Q: What does HSE06 hybrid DFT give for tetragonal Hf₂Y₂O₅Se₂ [I4/mmm, #139]?
A: The computed minimum direct energy gap is 3.08 eV, the computed band gap with SOC is 2.92 eV and the computed smallest same-k valence-to-conduction gap with SOC is 2.92 eV.

Task: estimate the r2SCAN meta-GGA result for orthorhombic Ga₄Ir₂ZrY [Amm2, #38].
Answer: number of 4s electrons per gallium atom in filled states 1.1, occupied Ga 4s band center relative to the Fermi level -7.00 eV, number of 4p electrons per gallium atom in filled states 2.2 and occupied Ga 4p band center relative to the Fermi level -3.30 eV

Task: estimate the r2SCAN+U result for rhombohedral PuAg₃Cl₆ [R3̄, #148].
Answer: absolute value of the spin moment μ_S at the Pu site (SOC included) 4.57 μB and total spin magnetic moment with spin-orbit coupling 4.85 μB per formula unit

Q: What does r2SCAN meta-GGA give for tetragonal AlNi₉Si₂ [P4/mmm, #123]?
A: The Ni 3d contribution to N(E_F) in states per eV per Ni atom is 0.77, the Al 3p contribution to N(E_F) in states per eV per Al atom is 0.053 and the Si 3p contribution to N(E_F) in states per eV per Si atom is 0.074.